formula	system	functional	remark	E(0/-1) − Ev, m-HfO₂ [eV]	(0/-1) trap depth below the conduction band of monoclinic HfO₂ (EC − ET) [eV]	trap energy ET − EV for the 0/-1 transition, with respect to the a-SiO₂ valence band [eV]	trap level (0/-1) below EC of a-SiO₂ [eV]
H interstitial (H_i) near the interface, m-HfO₂(001) on a-SiO₂	3.4 Å into the amorphous SiO2 from interface 2, bonded to 1 O at charge +1, bonded to 1 Si at charge -1	HSE06 hybrid DFT	one site in one model; a metastable level; this method missed its lab check	2.60	3.09	3.20	4.27